MgY2(001) (Cmcm, #63), 10.8 Å thick film by SG4 => work function 3.38 eV